Simulation summary

With ωB97M-V/SMD//B3LYP-D4 with no outer waters, we obtain for [Rh(SO<sub>4</sub>)(H<sub>2</sub>O)<sub>5</sub>]⁺ in aqueous solution (octahedral, singlet, ligand bound by 1 sulfuryl O; ligand, in any protonation state: sulfate) a Rh IAO atomic charge of 1.41 e, an IAO charge on the SO<sub>4</sub> ligand of -1.43 e, an average IAO charge per water ligand of 0.20 e and a max q<sub>IAO</sub>(H) of 0.453 e.

Calculations on Rh(NH<sub>3</sub>)<sub>3</sub>(H<sub>2</sub>O)<sub>3</sub>³⁺ (aq) (singlet octahedral complex) with ωB97M-V/SMD//B3LYP-D4 with no outer waters yield a Rh IAO atomic charge of 1.28 e, an IAO fragment charge averaged over the NH3 ligands of 0.38 e, an average IAO charge per water ligand of 0.20 e and a max q<sub>IAO</sub>(H) of 0.447 e.